Computed values

monoclinic ClLiO₂Te (P2₁/m) by r²SCAN+rVV10 shifted to the HSE06 gap => refractive index for 589 nm light polarised at an angle of 49° to the a-axis 1.94, refractive index for 589 nm light polarised parallel to the b-axis 2.08, index of refraction at 589 nm for light polarized 26° from the c-axis 2.25
KPu2Br8 (P-1) by r²SCAN+rVV10 => closest Pu–Br contact distance 2.71 angstrom, closest K–Br contact distance 3.29 angstrom